Simulation summary

At the WC level, Hf3InZn2 [P4/mmm] (uniaxial [001] strain of +0.5%) shows a density of electronic states g(E) within roughly 0.2 eV on either side of the Fermi level of 0.754 states/eV per atom.